| formula | system | theory | remark | result |
|---|---|---|---|---|
| dimerized Si(100)-(2×1) slab with one Si–OH and one Si–H bond per dimer (all Si–OH on the same side of the row) | band of the bend of SiH bonded to three Si (2 modes per cell) at the reacting site before the step O-H* + O-HfCl3* → (O)2HfCl2* + HCl (earlier: HfCl4 binds at O-H and loses Cl as HCl), simulation cell of 1.2 nm² | r2SCAN+rVV10 | not checked against measurements | out-of-plane IR intensity per cell 1.2 km/mol |
| hydroxylated α-cristobalite SiO₂(101) (single silanols, 4.9 OH/nm²) | band of the bend of OH bonded to Si (one mode per cell) at the reacting site after the step O-HfCl3* + H2O → O-HfCl2(OH)* + HCl (earlier: HfCl4 binds at O-H and loses Cl as HCl), simulation cell of 1.6 nm² | rev-vdW-DF2 | not checked against measurements; the product may have lower forms | out-of-plane IR intensity per cell 69 km/mol |
| bare Mo(110) | band of the symmetric Mo-Si stretch of SiH bonded to three Mo (one mode per cell) at the reacting site after the step SiH3(NiPr2) → SiH3* + NiPr2*, 1.1 nm² cell | r2SCAN+rVV10 | not checked against measurements; the product may have lower forms | out-of-plane IR intensity per cell 0.9 km/mol |
| a-Al₂O₃ (7.2 OH/nm²) | band of the bend of OH bonded to two Al (the 2nd highest in wavenumber of 3 such; one mode per cell) at the reacting site before the step O-H* + HfCl4 → O-HfCl3* + HCl, simulation cell of 1.1 nm² | r2SCAN+rVV10 | not checked against measurements; one small patch, and a learned potential made the glass; other bonds also changed, which the equation doesn't show | out-of-plane IR intensity per cell 51 km/mol |
| Ge(100)-(2×1), with one SH and one H on each dimer, and every SH on the same side of the row | band of the bend of SH bonded to Ge (2 modes per cell) at the reacting site after the step S-H* + Hf(NMe2)4 → S-Hf(NMe2)3* + HNMe2, 1.3 nm² cell | rev-vdW-DF2 | not checked against measurements; the product may have lower forms | out-of-plane IR intensity per cell 0.0 km/mol |
| a-InGaZnO₄ (6.9 OH/nm²) | band of the Si-O stretch of O bonded to Ga and Si (one mode per cell) at the reacting site before the step O-H* + O-Si(SiCl3)Cl2* → (O)2Si(SiCl3)Cl* + HCl (earlier: Si2Cl6 binds at O-H and loses Cl as HCl; SiCl3 = trichlorosilyl), simulation cell of 1.2 nm² | PBEsol | not checked against measurements; one small patch, and a learned potential made the glass; rough, from few k-points | infrared intensity per cell, sum of the two in-plane polarizations 470 km/mol |
| hydroxylated monoclinic HfO2(001), with 7.6 bridging OH per nm² | band of the O-H stretch of hydrogen-bonded OH bonded to two Hf (one mode per cell) at the reacting site before the step O-H* + O-MoO2Cl* → (O)2MoO2* + HCl (earlier: MoO2Cl2 binds at O-H and loses Cl as HCl), 1.1 nm² cell | PBEsol | not checked against measurements | out-of-plane IR intensity per cell 2.4 km/mol |
| bare Cu(110) surface | band of the umbrella of CH3 bonded to Si (3 modes per cell) at the reacting site after the step SiMe3(NMe2) → SiMe3* + NMe2*, simulation cell of 1.1 nm² | PBEsol | not checked against measurements; the product may have lower forms | out-of-plane IR intensity per cell 1.1 km/mol |
| β-Si₃N₄(0001) with NH₂ and NH coverages of 6.0 and 6.0 nm⁻² | band of the C-H stretch of CH3 bonded to N (mixed with the symmetric C-H stretch of CH3 bonded to N; the lower in wavenumber of 2 such; one mode per cell) at the reacting site before the step N-Hf(NH2)(NMe2)2* + NH3 → N-Hf(NH2)2(NMe2)* + HNMe2 (earlier: Hf(NMe2)4 binds at N-H and loses NMe2 as HNMe2, then NH3 replaces the grafted group's NMe2 with NH2, releasing HNMe2), simulation cell of 1.5 nm² | PBEsol | not checked against measurements; rough, from few k-points | infrared intensity per cell, sum of the two in-plane polarizations 34 km/mol |
| bare Ru(0001) surface | band of the in-plane vibration of H bonded to three Ru (the lower in wavenumber of 2 such; one mode per cell) at the reacting site after the step NMe2* → MeN=CH2* + H* (earlier: NMe2 is adsorbed alone), simulation cell of 1.0 nm² | r2SCAN+rVV10 | not checked against measurements; the product may have lower forms | out-of-plane IR intensity per cell 0.0 km/mol |
| NH₂/H-terminated AlN(101̄0) (one NH₂ on each surface Al, one H on each surface N) | band of the rock of NH2 bonded to Al (6 modes per cell) at the reacting site before the step N-H* + HfCl4 → N-HfCl3* + HCl, simulation cell of 0.9 nm² | rev-vdW-DF2 | not checked against measurements | out-of-plane IR intensity per cell 67 km/mol |